PET-MAD-S 1.6 (machine-learned potential) predicts that the (100) surface of GaAl4P2As3 [I-4m2] (4.0 Å film) has a surface formation energy of 0.69 J/m^2.
DFT (PBEsol) gives MgPb2Sn3Te6 [#12] a Hill shear modulus of 26.48 GPa, a VRH Young's modulus of 66.62 GPa and a Poisson's ratio (Hill) of 0.258.
r²SCAN+rVV10 predicts that the Pb_{Ti} defect in CaF5Ti [#15] (16.7% Pb substitution) (remark: doubtful: this method may have relaxed the cell to another structure than the given one) has a highest spin magnetic moment among all atomic sites of 0.734 Bohr magnetons.
r2SCAN meta-GGA predicts that C4PSi27 [#1] (near pair) has an electronic density of states near the Fermi level (within about 0.4 eV) of 0.132 states/eV per atom and a defect–defect interaction energy (negative if attractive) of 0.746 eV.
SCAN+rVV10 gives the neutral C_{i} defect in Pt9SnZn2 [#123] (24-atom supercell, referenced to the pure elements) (remark: doubtful: it includes the strain energy of another functional's geometry) a formation enthalpy of 2.42 eV.
PBEsol+DMFT gives a (110) slab of Al3Fe2Ru [#123] (4.1 Å thick) a largest persistent d-electron local moment in the paramagnet of 1.773 Bohr magnetons, a largest equal-time local magnetic moment of any d shell of 2.285 Bohr magnetons and a mass enhancement m*/m of 3.592.
DFT (PBEsol) gives a neutral Si-on-Ge antisite (next to 4 Si) in Ge4Si9C [Cm] (28-atom cell) an average outward relaxation of the first-neighbor shell around the defect of -0.037 angstrom and a largest displacement of a host atom of 0.042 angstrom.
PBEsol+D3(BJ) predicts that a (010) slab of SrI2 (strontium iodide) [#61] (15.2 Å thick) (remark: doubtful: it includes the strain energy of another functional's geometry) has a surface formation energy of 0.39 J/m^2.
r²SCAN+D3(BJ) gives Y6Al2N [Fm-3m] an electronic density of states near the Fermi level (within about 0.4 eV) of 0.738 states/eV per atom.
DFT (PBEsol) gives AuCo3Cu3Sc2 [#8] a V/N of 13.4 Å³/atom.
SG4 predicts that a (010) slab of Al5LaNi2 [#71] (7.0 Å thick) (remark: doubtful: it includes the strain energy of another functional's geometry) has a surface formation energy of 1.81 J/m^2.
HSE06 hybrid DFT predicts that a (100) slab of Ag2GaSr2 [#15] (10.0 Å thick) has a WF of 2.45 eV.
DFT (PBEsol) gives CCoCr2Y [#123] a V/N of 12.5 Å³/atom.
DFT (PBEsol) gives the (010) surface of Ba2PtSi [Amm2] (10.1 Å film) a surface formation energy of 0.66 J/m^2.
r2SCAN meta-GGA predicts that a (10-10) slab of CdHgS2 [#166] (7.1 Å thick) has a nearest-neighbor distance averaged over all atoms of 2.366 angstrom, an extent of the slab's atomic coordinates along the surface normal of 7.952 angstrom and a minimum nearest-neighbour distance of 2.301 angstrom.
HISS predicts that a (100) slab of MgSiTe4Tl2 [#121] (16.7 Å thick) has a calculated Eg (direct) of 1.450 eV.